DFT results

We ran r2SCAN+rVV10 on a free-standing (201) film of 8 cation layers cut from antipolar orthorhombic (Pbca) ZrO2 (indexed on a 10.1 × 5.3 × 5.1 Å cell, with 6 H2O taken up on each face per 75 Å² cell) (remark: not checked against measurements) and found that its tensile (+) or compressive (−) surface stress along the cell's 5.26 Å axis is -0.01 N/m, its surface stress in the in-plane direction orthogonal to the 5.26 Å edge of the surface cell (positive values tensile) is -0.09 N/m and its magnitude of the surface stress fxy (x along the 5.26 Å cell edge) is 0.00 N/m.